Calculations on a pair made of a silicon-for-lanthanum substitution and a strontium-for-lanthanum substitution in A-lanthanum(III) oxide (charge 0, C1 but nearly Cs symmetry, local vibrational mode: the 3rd highest of 4, mainly a stretch of O-Si) with PBEsol at r2SCAN's lattice (remark: its lab check passed, but had no case like this) yield a harmonic frequency ω of 783 1/cm.

With r2SCAN+rVV10 on r2SCAN geometries, we obtain for cleavage through a sheet of Mn on Cu sites in the (111) plane of Cu (Fm-3m) (9.04 Mn per nm² or 1 per 2 primitive cells of the plane, neutral cell, cut between atomic planes 2.06 Å apart) (remark: not checked against measurements) an energy per unit cross-sectional area to cleave into two relaxed surfaces of 3.64 J m⁻².

Calculations on the reaction SiH3CH3(g) + H* → SiH2CH3* + H2(g) (exchange with a surface group; the two bonds swap partners) at a surface Si atom on Si(111) surface covered with adsorbed hydrogen (surface cell area 1.15 nm²) with r2SCAN+rVV10 yield a Si-Si internuclear distance across the new bond in the optimized product structure of 2.35 Å.

With r2SCAN, we obtain for Re on W's site next to interstitial H in 2H-WSe2 (P63/mmc) (2H polytype, at the measured lattice, charge 0, C2v symmetry, atom: the defect's H, with 2 W as neighbours) a largest eigenvalue of the on-site force-constant matrix (all other atoms held fixed) of 7.39 eV/Å², an on-site IFC (intermediate axis, other atoms fixed) of 6.23 eV/Å², an on-site force constant along the softest direction (all other atoms fixed) of 2.79 eV/Å² and a ΔZPE (H − D, harmonic approximation) of 65 meV.

With r2SCAN, we obtain for an O atom (bonded to 3 In; 1.78 Å from the defect) at interstitial H (charge +1; as a hydroxyl; nearest metals In at 2.4 Å, In at 2.7 Å, In at 2.8 Å, In at 2.9 Å and In at 3.7 Å) in non-crystalline In<sub>2</sub>O<sub>3</sub> (remark: not checked against measurements; a learned potential made the glass; without the cell's charged background, about 0.2 eV higher per unit of positive charge; with the core hole its sign may differ) an O 1s binding energy shift in the initial-state approximation, relative to the O mean in the pristine film of -0.08 eV and an initial-state O 1s core-level shift (CLS) from the same atom's binding energy in the pristine structure of 0.22 eV.

Calculations on an In atom (bonded to 6 O at 2.12 to 2.23 Å) in amorphous InGaZnO_x (In/Ga/Zn molar ratio 3/2/1) (pristine structure from quench run 4) with HSE06 on r2SCAN geometries (remark: such values missed their lab check, which had only other elements; a learned potential made the glass) yield a nuclear quadrupole interaction constant C_Q(¹¹⁵In) of 162 MHz.

With DD-PBE0 on r2SCAN geometries, we obtain for one additional Ni atom in a densified amorphous SiO<sub>2</sub> network (ground-state site in each structural model, averaged over models) (remark: not checked against measurements; the glass is a bond-switching model; this method may prefer other sites) an E(0/1+) - E<sub>VBM</sub> of 6.68 eV and an E(1-/0) - E<sub>VBM</sub> of 7.30 eV.

With LAK on r2SCAN geometries, we obtain for a hydroxyl's O at interstitial H (charge +1) in amorphous InGaZnO_x (In/Ga/Zn molar ratio 1/3/2) (remark: such values missed their lab check; a learned potential made the glass; some sites include a lasting rearrangement of the glass) a mean abs(C_Q) of ¹⁷O bonded to 1 Ga and 2 Zn (3 sites) of 4.42 MHz, a mean abs(C_Q) of ¹⁷O bonded to 1 In and 1 Ga (6 sites) of 6.24 MHz, a mean abs(C_Q) of ¹⁷O over 4 sites coordinated by 1 In, 1 Ga and 1 Zn of 6.01 MHz, a mean abs(C_Q) of ¹⁷O bonded to 1 In and 1 Zn (3 sites) of 5.99 MHz and a mean abs(C_Q) of ¹⁷O bonded to 1 In and 2 Zn (5 sites) of 5.54 MHz.

With r2SCAN, we obtain for La at the Σ3 (112)[1-10] symmetric tilt grain boundary of bcc Mo (Mo-site substitution at the loosest site, GB area per solute 0.73 nm²) (remark: this method missed its lab check) a dopant or impurity segregation energy, bulk Mo substitutional site as zero (negative if trapped) of -0.24 eV.

Calculations on N-decorated O vacancy near the interface of amorphous HfO<sub>2</sub> on amorphous In<sub>3</sub>GaZn<sub>2</sub>O<sub>8</sub> (at a depth of 2.9 Å in amorphous In<sub>3</sub>GaZn<sub>2</sub>O<sub>8</sub> from interface 1) with HISS (remark: one site in one model; shallow levels aren't counted; the passivant doesn't stay bonded at the defect; includes a wider rearrangement of the stack; a more oxidized form may be more stable; its depth differs with its charge) yield a q(E<sub>F</sub> = E<sub>VBM</sub>), a-In<sub>3</sub>GaZn<sub>2</sub>O<sub>8</sub> of 5 e.

With r2SCAN+rVV10, we obtain for Mg and Ti co-doped wurtzite GaN (16.7% and 16.7% of cation sites, respectively) ((0001) film, in-plane biaxial strain 0%, a single quasi-random Ga<sub>32</sub>Mg<sub>8</sub>Ti<sub>8</sub>N<sub>48</sub> configuration, best (lowest) unconstrained path found for reversing P in 48 f.u.) a V/N<sub>cation</sub> at the transition state of 23.63 Å³, a saddle-point c/a ratio of 1.621 and a calculated band-gap energy (at the transition state) of 1.8 eV.

With TASK, we obtain for a silicon monovacancy near the interface of Al<sub>2</sub>O<sub>3</sub> with the (001) face of silicon (on the Si side, 4.6 Å from interface 1 (Al<sub>2</sub>O<sub>3</sub> on the top (001) face of Si), site with 4 Si nearest neighbors) (remark: one site in one model; one charge is only metastable; a nearby site is lower; a lower state of another sort isn't counted; includes a wider rearrangement of the stack; not converged with the cell's size; the same calculation in HSE06 missed its lab check) a trap energy E<sub>T</sub> − E<sub>V</sub> for the +1/0 transition, referenced to the Si valence band of -0.41 eV.

Calculations on vacancy-mediated scandium diffusion in RuTi (Pm-3m) (substitutional on the Ti site, paired with V_Ti) with RPBE on r2SCAN geometries (remark: not checked against measurements) yield a binding energy of the solute–vacancy pair (positive values mean binding) of -0.08 eV.

With TASK on r2SCAN geometries, we obtain for carbon-doped AlP (F-43m) with a dopant concentration of 3.8×10²⁰ atoms/cm³ (1.56% of the aluminum replaced) (periodic neutral impurities, r2SCAN lattice of the undoped host, spin-orbit coupling neglected) (remark: not checked against measurements) a VBM shift upon doping, with host-core alignment of 0.023 eV, a remaining spectral weight at the top of the valence band of 98 %, a C character of the VBM of 0.2 %, a valence band edge spin splitting (minority minus majority) of 0.008 eV, a host-core-aligned shift of the conduction band minimum (CBM) with doping of -0.004 eV and a remaining spectral weight at the bottom of the conduction band of 95 %.

Calculations on the reaction SiCl* → Cl* + Si* on Si-terminated tetragonal WSi2(112) precovered with 12.1 O per nm² (1.24 nm² cell) with rev-vdW-DF2 (remark: this method missed its lab check on clean surfaces' barriers; the surface itself rearranges; the layer rearranges into a higher form than its reference, and a lower one may exist; the barrier may be far too high, as the path may not begin at the reactant's lowest pose; the saddle has no imaginary mode on a rigid slab; may include a further rebuilding of the surface; the products may have a lower form, or attract) yield a reverse activation energy relative to the separately adsorbed products of 0.82 eV.

With PBEsol, we obtain for perovskite CaTiO<sub>3</sub> with 1 La and 1 Na both substituting for Ca per 8 formula units (cell relaxed to zero stress, most favorable configuration found, in space group Pm, pseudocubic coordinate system with a ≤ b ≤ c) (remark: not checked against measurements; the perovskite cell's tilts and polarity may come from its cation order; the cell is polar, so this may be a frozen ferroelectric's response; includes local shifts around the defects) a polarization P from ionic displacements and formal charges of 13.7 μC cm⁻².

Calculations on the band of the bend of CH bonded to two C and Ru (mixed with the C-C stretch of CH bonded to two C and Ru; the 4th highest in wavenumber of 6 such; 2 modes per cell) at the reacting site after the step RuCp2 → Ru(C5H5)* + C5H5* on bare W(110) surface (1.1 nm² supercell) with r2SCAN+rVV10 (remark: such values missed their lab check in r2SCAN+rVV10; the product may have lower forms) yield a harmonic vibrational frequency of the band's lowest mode of 1015 1/cm and a harmonic wavenumber of the highest mode in the band of 1023 1/cm.

Calculations on C on O's site next to C on O's site in monoclinic ZrO2 (P21/c) (charge +1, at a 3-fold site of O, C1 symmetry, atom: the other of the defect's two C, with 1 C and 3 Zr as neighbours) with r2SCAN yield a largest eigenvalue of the on-site force-constant matrix (all other atoms held fixed) of 63.8 eV/Å², an on-site IFC (intermediate axis, other atoms fixed) of 8.50 eV/Å² and an on-site force constant along the softest direction (all other atoms fixed) of 7.15 eV/Å².

Calculations on aluminum at an interstitial site in boron nitride (F-43m) (in the q = +1 charge state) with r2SCAN yield an on-site IFC of Al (softest axis) of 33.5 eV/Å², an on-site force constant of Al along the intermediate principal axis of 36.3 eV/Å² and a largest eigenvalue of the on-site force-constant matrix of Al of 39.2 eV/Å².

Calculations on the wet-etch step in which aqueous F⁻ breaks the In-O bond of the In<sub>2</sub>O<sub>3</sub> cluster model InF<sub>2</sub>(H<sub>2</sub>O)-OIn(OH)<sub>2</sub>(H<sub>2</sub>O) (3 additional explicit H₂O, etchant at 1 mol L⁻¹, path starting with binding of the new group at the metal center) with LC-ωPBE-D3(BJ)/SMD//B3LYP-D4 (remark: this method missed its lab check; includes the metal's uptake of water; the metal may hold too few waters; forms with a further bridge, which can be much lower, were left out) yield a Gibbs free energy of the reactant complex relative to the separated reactants at 25 °C of -48.8 kJ mol⁻¹ and a free energy of the product complex with respect to the isolated reactants at 25 °C of -31.2 kJ mol⁻¹.

Calculations on the reaction Si-O-H* + LaCp3 → Si-O-La(C5H5)2* + CpH (next cycle's ligand exchange; following O-H* + SiCl4 → O-SiCl3* + HCl and then O-SiCl3* + H2O → O-SiCl2(OH)* + HCl and then O-SiCl2(OH)* + H2O → O-SiCl(OH)2* + HCl and then O-SiCl(OH)2* + H2O → O-Si(OH)3* + HCl; the grafted Si is bonded to one O of the surface) on α-cristobalite SiO2(101) with 4.9 single silanols per nm² (1.63 nm² cell) with r2SCAN+rVV10 (remark: this method missed its lab check on barriers) yield a transition-state energy above the adsorbed reactants of 0.65 eV, a TS energy relative to isolated reactants of -0.81 eV and an activation barrier for the reverse reaction, starting from the adsorbed products of 0.36 eV.

Calculations on a pair made of a titanium-for-hafnium substitution and nitrogen at an interstitial site in monoclinic hafnium dioxide (P2<sub>1</sub>/c) (in the q = +1 charge state) with r2SCAN yield an average Bader charge of 2 O atoms 1.5 Å from the defect center of -0.90 e, a net Bader charge of one oxygen atom located 2.2 Å from the centre of the defect of -1.30 e, a net Bader charge of one oxygen atom located 2.3 Å from the centre of the defect of -1.32 e, a net Bader charge of one oxygen atom located 2.4 Å from the centre of the defect of -1.26 e, a net Bader charge of one oxygen atom located 2.8 Å from the centre of the defect of -1.31 e and a net Bader charge of one oxygen atom located 2.9 Å from the centre of the defect of -1.31 e.

With LC-ωPBE-D3(BJ)/SMD//B3LYP-D4, we obtain for the reaction HOCl + GeH(SiH<sub>3</sub>)<sub>3</sub> → HCl + GeH(SiH<sub>3</sub>)<sub>2</sub>(OSiH<sub>3</sub>) in aqueous solution (in pure water, 1 M undissociated molecules, continuum solvation only) (remark: checked against only a few measurements) a Gibbs free energy of reaction at 25 °C of -322.8 kJ mol⁻¹.

With DD-r2SCAN, we obtain for a pair made of the silicon vacancy and hydrogen at an interstitial site in β-silicon nitride (overall spin moment 1 μB when the defect charge is 0, 0 μB when it is -1) a configuration-coordinate difference ΔQ between the q = 0 and q = -1 equilibrium geometries of 1.03 amu^½ Å and a maximum displacement of any atom between the q = 0 and q = -1 geometries of 0.11 Å.